Calculated properties

CsK2Cu3As2 [No. 166] by r2SCAN+rVV10 => occupation n_5p per Cs atom 6.0, VBM-referenced center of mass of the occupied Cs 5p partial DOS -9.36 eV, occupation n_3p per K atom 6.0, VBM-referenced center of mass of the occupied K 3p partial DOS -14.51 eV, occupation n_3d per Cu atom 9.8, VBM-referenced center of mass of the occupied Cu 3d partial DOS -1.99 eV
KGaOS [No. 26] by r2SCAN meta-GGA => occupation n_2p per O atom 5.0, VBM-referenced center of mass of the occupied O 2p partial DOS -2.13 eV, occupation n_3p per S atom 4.8, VBM-referenced center of mass of the occupied S 3p partial DOS -1.35 eV
In7GaP8 [No. 216] by r2SCAN+rVV10 => occupation n_3p per P atom 3.8, VBM-referenced center of mass of the occupied P 3p partial DOS -2.63 eV
K2AgFeF6 [No. 225] by r2SCAN+U => occupation n_3p per K atom 6.0, VBM-referenced center of mass of the occupied K 3p partial DOS -12.94 eV, occupation n_4d per Ag atom 9.9, VBM-referenced center of mass of the occupied Ag 4d partial DOS -1.18 eV, occupation n_3d per Fe atom 5.5, VBM-referenced center of mass of the occupied Fe 3d partial DOS -6.89 eV
Ba2SrNpO6 [No. 14] by r2SCAN+U => occupation n_5p per Ba atom 5.9, VBM-referenced center of mass of the occupied Ba 5p partial DOS -10.72 eV, occupation n_6d per Np atom 1.8, VBM-referenced center of mass of the occupied Np 6d partial DOS -2.67 eV, occupation n_5f per Np atom 3.6, VBM-referenced center of mass of the occupied Np 5f partial DOS -1.08 eV
LiPd [No. 187] by r2SCAN meta-GGA => occupation n_4d per Pd atom 9.5, occupied Pd 4d band center relative to the Fermi level -2.69 eV
C2H3CdCl2N3S [No. 14] by r2SCAN+rVV10 => occupation n_4d per Cd atom 10, VBM-referenced center of mass of the occupied Cd 4d partial DOS -6.84 eV, occupation n_2p per C atom 2.4, VBM-referenced center of mass of the occupied C 2p partial DOS -5.72 eV, occupation n_2p per N atom 3.7, VBM-referenced center of mass of the occupied N 2p partial DOS -4.97 eV
Cu2MgAlTe4 [No. 121] by r2SCAN+rVV10 => occupation n_3d per Cu atom 9.8, occupied Cu 3d band center relative to the Fermi level -2.10 eV, occupation n_3p per Al atom 1.8, occupation n_5s per Te atom 1.8, occupied Te 5s band center relative to the Fermi level -11.10 eV, occupation n_5p per Te atom 4.7